We ran r2SCAN+rVV10 on the (110) face of Ba6ZrS8 (space group Fm-3m) and found that its surface energy is 0.81 J/m².
When LaCuSe2 (space group P21/c) is calculated with HSE, the Nv*K* for holes (HSE06) is 1.1, the smallest principal hole effective mass (HSE06) is 0.23 mₑ, the largest eigenvalue of the HSE06 hole effective mass tensor is 0.86 mₑ, the HSE06 minimum direct VB1–VB2 splitting near the VBM is 0.17 eV, the assured Nv*K* for holes (HSE06) is 1.1 and the assured valence-band density of states effective mass at the HSE06 level is 0.47 mₑ.